Crystal, Case, Functional, Remark, Result
substitutional Al_Hf in an a-HfO2/a-SiO2 stack between TiN(001) electrodes with an O excess of 1.7 nm⁻², "9.3 Å from the electrode's outer plane at interface 1 (with the amorphous HfO2) and 2.9 Å from the boundary between the oxides, in the amorphous HfO2, at a site bonded to 7 O, 8.6×10¹³ per cm²", LAK, one site in one model; includes a wider rearrangement of the stack; not checked against measurements, "formation energy at the electrode's Fermi level, against fcc Al and hcp Hf 0.08 eV"
O interstitial in a metal–insulator–metal stack of amorphous HfO2 with Ru(0001) electrodes, "interface 1, 3.0 Å from the electrode's surface plane, 10.5×10¹³ /cm²", HSE, one site in one model; includes another atom's leaving its site; run without spin; only one void was searched; not checked against measurements, "E^f at EF of the metal electrode, vs. O2 molecules -1.71 eV"